First-principles data

HfZr7N4 (P3m1, #156) by GGA-PBEsol -> electronic density of states near the Fermi level (within about 0.4 eV) 0.781 states/eV per atom, highest Γ-point phonon frequency of the simulation cell 512.3 cm⁻¹, ΔE_mix vs. P-3m1 Hf2N and P-3m1 Zr2N -0.625 meV/atom
La4Rh (I41/amd, #141) by r²SCAN -> electronic density of states near the Fermi level (within about 0.4 eV) 1.164 states/eV per atom
SnSi3C (C2/m, #12) by GGA-PBEsol -> electronic density of states near the Fermi level (within about 0.4 eV) 0.309 states/eV per atom
Ba2AuZn3 (Fmmm, #69), neutral vacant Au site, 36-atom host supercell by r²SCAN+SOC -> electronic density of states near the Fermi level (within about 0.4 eV) 0.710 states/eV per atom
BaGa3Al4 (P4/mmm, #123) by BEEF-vdW -> electronic density of states near the Fermi level (within about 0.4 eV) 0.238 states/eV per atom
NbMo2Pt (P42/mmc, #131), neutral vacant Mo site, 32-atom host supercell by HSE -> electronic density of states near the Fermi level (within about 0.4 eV) 0.805 states/eV per atom
MgSc4Ir2Cu (R-3m), neutral Ir vacancy, 32-atom cell by HSE -> electronic density of states near the Fermi level (within about 0.4 eV) 0.521 states/eV per atom
ZrTiSe4 (P2/m, #10), S substitutional on Se (next to 2 Ti and 1 Zr), substitution level 1/16 by r²SCAN+SOC -> electronic density of states near the Fermi level (within about 0.4 eV) 0.199 states/eV per atom
hcp aluminum (P63/mmc, #194) by r²SCAN+SOC -> electronic density of states near the Fermi level (within about 0.4 eV) 0.404 states/eV per atom
NbPd5 (C2/m), Pt substituting for Pd (site 2 of 3), 3.33% Pt by rMS-RPBEl -> electronic density of states near the Fermi level (within about 0.4 eV) 0.786 states/eV per atom
Sc2ZrPd3 (P4/mmm) by N12 -> electronic density of states near the Fermi level (within about 0.4 eV) 0.905 states/eV per atom
BaSr2Ag6 (P6/mmm), Zn substituting for Ag, 1 in 18 by GGA-PBEsol -> electronic density of states near the Fermi level (within about 0.4 eV) 0.426 states/eV per atom
NbW2MoS8 (Imm2, #44), neutral vacant S site (site 3 of 4), 24-atom host supercell by rVV10 -> electronic density of states near the Fermi level (within about 0.4 eV) 0.383 states/eV per atom
La4PtSeS2 (P2/m, #10), I substitutional on Se, substitution level 1/4 by optB88-vdW -> electronic density of states near the Fermi level (within about 0.4 eV) 0.605 states/eV per atom
Hf2Ni2Sn (P42/mnm, #136) by r²SCAN+rVV10 -> electronic density of states near the Fermi level (within about 0.4 eV) 0.420 states/eV per atom
AgAl (Fmm2, #42) by r²SCAN -> electronic density of states near the Fermi level (within about 0.4 eV) 0.339 states/eV per atom
PtPd3Ni4Si8 (Pm, #6) by r²SCAN -> electronic density of states near the Fermi level (within about 0.4 eV) 0.257 states/eV per atom
Heusler ScAu2Al by HISS -> electronic density of states near the Fermi level (within about 0.4 eV) 0.322 states/eV per atom
Hf2NiSi3 (Fmmm, #69) by r²SCAN+SOC -> electronic density of states near the Fermi level (within about 0.4 eV) 0.236 states/eV per atom
TiMoGe4 (C2/m), neutral Mo vacancy, 36-atom cell by SOGGA -> electronic density of states near the Fermi level (within about 0.4 eV) 0.492 states/eV per atom
Au3Ag2In3 (P63/mcm, #193) by DFT-LDA -> electronic density of states near the Fermi level (within about 0.4 eV) 0.285 states/eV per atom
Ti6PdSb2 (P31m, #157) by r²SCAN -> electronic density of states near the Fermi level (within about 0.4 eV) 0.832 states/eV per atom
Hf3Ge2 (P4/mbm, #127), Cd substitutional on Ge, substitution level 1/12 by HSE -> electronic density of states near the Fermi level (within about 0.4 eV) 0.516 states/eV per atom
Ni3Cu3S8 (R-3m, #166), neutral vacant Ni site, 28-atom host supercell by HSE -> electronic density of states near the Fermi level (within about 0.4 eV) 0.423 states/eV per atom
Ti3TaC2 (R-3m, #166), B substitutional on C (next to 6 Ti), substitution level 1/8 by HSE -> electronic density of states near the Fermi level (within about 0.4 eV) 0.513 states/eV per atom
RuPt2NiAl4 (I4/mmm, #139) by SOGGA -> electronic density of states near the Fermi level (within about 0.4 eV) 0.333 states/eV per atom
BaHfAs2 (P63/mmc, #194), neutral vacant Ba site, 32-atom host supercell by r²SCAN -> electronic density of states near the Fermi level (within about 0.4 eV) 0.246 states/eV per atom
Ca2Zn3Ge (Pmc21, #26) by GGA-PBEsol -> electronic density of states near the Fermi level (within about 0.4 eV) 0.378 states/eV per atom, G_Hill 36.83 GPa, polycrystalline Young's modulus (Hill) 90.76 GPa, Poisson's ratio (Voigt–Reuss–Hill average) 0.232, v_L (polycrystal) 4.665 km/s, transverse wave speed c_T in a polycrystalline solid 2.755 km/s
HfNi2Ru4Zn (Amm2, #38) by r²SCAN+rVV10 -> electronic density of states near the Fermi level (within about 0.4 eV) 0.897 states/eV per atom, ΔE_mix vs. P-6m2 HfNi6Zn and P-6m2 HfRu6Zn 1.060 meV/atom
InGaSb2 (C222, #21), Zn substitutional on In (site 2 of 2), substitution level 1/9 by WC (remark: doubtful: the cells may differ in a second way, such as a distortion that only some of them made, so their differences needn't come from the stated change) -> electronic density of states near the Fermi level (within about 0.4 eV) 0.428 states/eV per atom
Y5Co2Si (Fmmm, #69), Fe substitutional on Co (site 1 of 2), substitution level 1/8 by GGA-PBEsol -> electronic density of states near the Fermi level (within about 0.4 eV) 1.018 states/eV per atom, electron spin polarization in an energy window around E_F -0.62 %, total spin magnetic moment of the cell 0.630 Bohr magnetons, max. atomic spin moment m_s 0.850 Bohr magnetons
AuCu3-type UPb3 (Pm-3m), neutral U vacancy, 32-atom cell by TM (remark: not the ground state) -> electronic density of states near the Fermi level (within about 0.4 eV) 1.698 states/eV per atom, electron spin polarization in an energy window around E_F 62.07 %, total spin magnetic moment of the cell 18.74 Bohr magnetons, max. atomic spin moment m_s 2.530 Bohr magnetons